First-principles data

r2SCAN run on rutile chromium dioxide (P42/mnm), neutral interstitial H, 24-atom cell, Cr-rich growth conditions finished: formation energy = -1.09 eV
r2SCAN run on Li2Si (R-3m), (11-20) slab, 8.6 Å thick finished: density of states within about 0.2 eV of the Fermi level = 0.184 states/eV per atom
PBEsol run on ZnMg4O5, (100)-oriented film, approx. thickness: 9 Å, orientation: {211} (parent cubic basis), substitution: Cu for outermost Mg finished: net magnetic moment = 0.04 μB/atom
LDA run on Zn3Cd3S5Se (P3m1), neutral missing Zn atom (site 1 of 3), 36-atom simulation cell, with respect to the elemental phases (remark: doubtful) finished: formation energy = 3.87 eV